Computed values

Task: estimate the ωB97M-V//PBE0-D3(BJ) result for the gas-phase reaction P(vinyl)Cl2 → PCl2 + vinyl (remark: not checked against measurements).
Answer: bond dissociation enthalpy, ΔH_298 331.7 kJ/mol, free energy change ΔG for the reaction at 298 K, 1 bar 278 kJ/mol, free energy change ΔG for the reaction at 500 K, 1 bar 242 kJ/mol and free energy change ΔG for the reaction at 700 K, 1 bar 206 kJ/mol

Q: What does PBEsol give for the band of the O-H stretch of OH bonded to two Al (5 modes per cell) at the reacting site after the step O-H* + HfI4 → O-HfI3* + HI on hydroxylated α-Al2O3(0001) surface with 15.3 bridging OH groups per nm² (1.4 nm² supercell) (remark: the product may have lower forms)?
A: The average interatomic distance in the bonds that stretch is 0.974 Å.

Q: What does r2SCAN-D4//ωB97X-D3(BJ) give for F⁺ fragment ion production via e⁻ + RuF6 → RuF5 + F⁺ + 2e⁻ in the gas phase (remark: not checked against measurements)?
A: The thermochemical threshold at 0 K is 19.92 eV.

Q: What does ωB97M-V/SMD//B3LYP-D4 with 12 explicit outer waters plus a DLPNO-CCSD(T) correction found without them give for the aqueous equilibrium [Hg(NH3)(H2O)5]²⁺ ⇌ [Hg(NH3)(OH)(H2O)2]⁺ + 2 H2O + H⁺ (remark: the same calculation in ωB97M-V/SMD missed its lab check; the method's mean absolute error on like measurements is 1.9 log units)?
A: The dissociation constant (pKa, 25 °C) is -1.6.

Task: estimate the scalar-relativistic Hartree-Fock result for the palladium–lead neutral-atom pair in isolation (most stable electronic state found, E = 0 for the dissociated atoms) (remark: not checked against measurements; lacks spin-orbit coupling, which matters here).
Answer: E_int at R = 1.2 Å 138.6 eV, E_int at R = 1.3 Å 90.85 eV, E_int at R = 1.4 Å 59.16 eV, E_int at R = 1.5 Å 38.34 eV, E_int at R = 1.6 Å 24.76 eV and E_int at R = 1.8 Å 9.769 eV

Task: estimate the PBEsol result for the band of the Si-H stretch of SiH bonded to three Si (2 modes per cell) at the reacting site before the step O-H* + MoO2Cl2 → O-MoO2Cl* + HCl on Si(100)-(2×1) surface made up of H–Si–Si–OH dimers with all OH groups on one side of the row (1.2 nm² supercell) (remark: not checked against measurements; rough, from few k-points).
Answer: absolute IR intensity A per cell (E ∥ surface, both directions summed) 39 km/mol

Q: What does r2SCAN-D4//ωB97X-D3(BJ) give for gaseous Zn(MeCp)2 (name: bis(methylcyclopentadienyl)zinc) (remark: not checked against measurements)?
A: The vertical ionisation energy (VIE) is 7.12 eV, the first adiabatic ionization energy is 6.92 eV, the adiabatic electron affinity including structural rearrangement of the anion is 0.55 eV and the vertical electron detachment energy of the rearranged anion is 1.86 eV.

Q: What does r2SCAN give for an O atom (bonded to 5 Zn; 3.41 Å from the defect) at interstitial H (charge +1; as a hydroxyl; nearest metals Zn at 2.5 Å, In at 2.6 Å, Zn at 2.6 Å, Ga at 2.7 Å and Zn at 2.9 Å) in a-InGaZnO4 at a low density of 5.53 g/cm³ (remark: such values missed their lab check; a learned potential made the glass; the structure isn't a minimum in HSE06; includes a lasting rearrangement of the glass)?
A: The C_Q (e²qQ/h) of ¹⁷O is 2.30 MHz and the asymmetry parameter η of the electric field gradient tensor is 0.39.

Task: estimate the ωB97M-V//ωB97X-D3(BJ) result for the gas-phase ion-pair formation e⁻ + GaMe(OSiMe3) → Ga(OSiMe3)⁺ + CH3⁻ + e⁻ (remark: not checked against measurements).
Answer: thermochemical threshold at 0 K 9.51 eV

Q: What does r2SCAN+rVV10 give for the etch step HCl(g) → Cl (on 1 Zr) + H (on 1 O) (HCl splitting its H-Cl bond, starting over Zr and O) on fluorinated monoclinic ZrO2(-111), with 18.0 F per nm² (1.33 nm² supercell) (remark: the saddle covers only a later part of the step; the surface is metastable, as it has a lower form)?
A: The change in outward dipole moment per cell from the initial surface to the transition state is -0.18 e Å.

Q: What does ωB97M-V//ωB97X-D3(BJ) give for the gas-phase dissociative ionization e⁻ + Ge(allyl)Me3 → Ge(allyl)Me2⁺ + CH3 + 2 e⁻ (remark: not checked against measurements)?
A: The thermochemical threshold at 0 K is 9.43 eV.

Task: estimate the PBEsol result for perovskite-type SrTiO3 co-doped on the Ti sublattice with 1 Sc and 1 Nb per 4 formula units (minimum-energy configuration among those sampled, fully optimized, P1 symmetry, a ≤ b ≤ c in pseudocubic notation) (remark: not checked against measurements; functionals disagree on how polar it is; omits the quantum motion that keeps real SrTiO3 non-polar; includes local shifts around the defects).
Answer: average polar displacement of Ti along a 0.072 Å, average polar shift of Ti in the b direction 0.072 Å and average Ti polar off-centering along c 0.012 Å

Task: estimate the r2SCAN on r2SCAN+rVV10 geometries result for a Cl atom (in C3H7Cl2Si; bonded to Si, and to Hf of the surface; one of 2 alike) of the adsorbed product of the step O-H* + Si(nPr)Cl3 → O-Si(nPr)Cl2* + HCl on (-111)-oriented monoclinic HfO2 after surface hydroxylation (2.3 × 10¹⁴ terminal and 2.3 × 10¹⁴ bridging OH groups/cm²) (0.76 nm⁻² coverage) (remark: the product may have lower forms).
Answer: ground-state partial charge on Cl from Bader analysis -0.73 e, final-state partial charge on Cl from Bader analysis, including the charge of the core hole -0.01 e, adsorbate's uptake of Bader electrons in response to core ionisation (overstates the charge transfer) 0.20 and spread of initial-state Cl 2p3/2 binding-energy shifts over like sites (maximum minus minimum) 0.18 eV

Q: What does rev-vdW-DF2 give for dissociation of adsorbed C2H2 into 2 adsorbed CH on Ir(111) at a B precoverage of 23.3 nm⁻² (1.03 nm² surface supercell) (remark: the saddle has no imaginary mode on a rigid slab; the surface itself rearranges; the layer rearranges into a higher form than its reference, and a lower one may exist; the search may have missed a lower arrangement of the layer)?
A: The C–C distance at the transition state (breaking bond) is 2.59 Å, the net Bader charge of the adsorbate at the transition state is -2.94 e and the ZPE difference between transition state and initial state is -0.08 eV.

Q: What does r2SCAN+rVV10//rev-vdW-DF2 give for the reaction HCHO* → CH2* + O* on Sc/Si-terminated ScSi(010) (axes c < a < b) (remark: the same calculation in rev-vdW-DF2 missed its lab check)?
A: The barrier height from the adsorbed reactant to the transition state is 1.29 eV and the ETS relative to the gas-phase reactant is -1.01 eV.

Q: What does rev-vdW-DF2 give for the surface reaction HCOOH_ads → HCOO_ads + H_ads on single-crystal Ru(0001)?
A: The oxygen-hydrogen distance in the activated complex (bond being broken) is 1.45 Å, the magnitude of the imaginary vibrational wavenumber at the saddle point, slab kept rigid is 834 cm^-1, the net Bader charge of the adsorbate at the transition state is -0.45 e and the ZPE difference between transition state and initial state is -0.20 eV.

Q: What does rev-vdW-DF2 give for Br substituted for one Ta atom 3.3 Å beneath the N-terminated (10-11) surface of ε-TaN (remark: this method missed its lab check on pure metals)?
A: The substitution energy of Br for Ta (Br referenced to gas-phase HBr minus ½ H2, Ta to solid Ta) is 6.71 eV.

Q: What does optB88-vdW//rev-vdW-DF2 give for HCl adsorbed on the Si-terminated (111) face of C54-type TiSi2 after preadsorption of 10.3 Cl atoms per nm² (1.36 nm² surface supercell) (remark: the same calculation in rev-vdW-DF2 missed its lab check on clean surfaces; the surface itself rearranges; the layer rearranges into a lower form than its reference; an adsorbed state may be short-lived; the layer has a lower arrangement that the search missed; may include a further rebuilding of the surface)?
A: The chemisorption or physisorption energy (negative if bound) is -0.26 eV and the weakening of adsorption relative to the clean surface (positive if weaker) is 0.00 eV.

Task: estimate the r2SCAN result for substitutional copper on the indium site (CuIn) in bixbyite indium oxide (at the In site with 6 O neighbors (average distance 2.19 Å), spin moment 2 μB in the 0 charge state and 1 μB in the -1 charge state, with the 0 charge state in a metastable structure) (remark: the host also self-traps holes; from an extrapolated curve; such barriers missed their lab check, and real ones can be far lower).
Answer: ΔEb for hole capture, q = -1 (classical, from potential energy curves along the configuration coordinate) 0.13 eV

Task: estimate the r2SCAN ΔSCF on r2SCAN+rVV10 geometries result for a surface Si atom (bonded to 4 Ni and Si, and to Si of the adsorbate; 0.2 Å above the adsorbate-free surface's top heavy atom; one of 2 alike) beside reacted SiF2 (split into FSi (on Ni and Si) and F (on Si)) on bare NiSi (010) substrate (Pnma axes, b < a, c) (0.89 nm⁻² coverage) (remark: its lab check passed, but had no case like this; the thin slab distorts; the surface is metastable, as it has a lower form; other products may be lower).
Answer: Si 2p3/2 XPS peak position on a Fermi-referenced binding-energy scale calibrated with one measured line 98.94 eV, Si 2p3/2 binding energy shift relative to the substrate peak -0.62 eV, initial-state Si 2p3/2 chemical shift referenced to the substrate signal -0.53 eV and Si 2p3/2 core-level shift from the substrate line (final-state part only) -0.09 eV

Task: estimate the transition-state theory on rev-vdW-DF2//r2SCAN+rVV10 result for the reaction Mo(CO)6 → MoC6O6(NH2)* (in which the surface's Si-N bond parts, with what it took from the surface in brackets) at a full inhibitor layer of 2,2,6,6-tetramethyl-3,5-heptanedione (enol) (bound by Hthd + NH2* → C11H19O2* + NH3; 1.7 per nm²), less one molecule per cell, on non-crystalline Si3N4 with 4.3 surface NH2 and 4.3 surface NH per square nanometer (A = 1.16 nm², P = 10 Pa) (remark: not checked against measurements; its edge-sharing tetrahedra may be unusually reactive; one patch of a glass that a learned potential made; the reference layer relaxed to a lower form; the slab has a lower form; with estimated vibrations).
Answer: log10 of the first-order rate constant for reaction of the adsorbed species, in s⁻¹, at 250 °C -1.9

Q: What does ωB97M-V//ωB97X-D3(BJ) give for gas-phase negative ion formation via e⁻ + WF5(NH2) → WF4(NH2) + F⁻ (remark: not checked against measurements)?
A: The thermochemical threshold at 0 K is 0.93 eV.

Task: estimate the ωB97M-V/SMD//B3LYP-D4 result for the aqueous oxidation of the In-N bond of InCl2(H2O)-NH2 (a cluster model of InN) by Br2 (3 further explicit waters, etchant at 1 mol/L) (remark: this method missed its lab check; includes the metal's uptake of water; the metal may hold too few waters).
Answer: electronic energy of the pre-reaction complex with respect to the separated reactants -57.5 kJ/mol and electronic energy change from the isolated reactants to the product complex -97.4 kJ/mol

Task: estimate the transition-state theory on rev-vdW-DF2//r2SCAN+rVV10 result for (cyclopentadienyl)tris(dimethylamido)hafnium adsorbed on a full inhibitor layer of acetic acid (bound by AcOH → C2H3O2* + ½ H2; 7.4 per nm²), less one molecule per cell, on bare W(110) surface (A = 1.48 nm², P = 10 Pa) (remark: not checked against measurements; with estimated vibrations).
Answer: base-10 logarithm of the equilibrium fractional coverage of the intact adsorbate at 250 °C, without reactions -12.1